DFT results

When the band of the Si-O stretch of OH bonded to Hf and Si (one mode per cell) at the reacting site before the step O-HfCl3* + NH3 → O-HfCl2(NH2)* + HCl (earlier: HfCl4 binds at O-H and loses Cl as HCl) on Q³ α-cristobalite SiO2(101) surface (4.9 SiOH nm⁻²) (slab model with a cell area of 1.6 nm²) is calculated with DFT-PBEsol (remark: such values missed their lab check in r2SCAN+rVV10; less sure, as it couples to atoms that were held), the harmonic vibrational frequency is 809 cm^-1.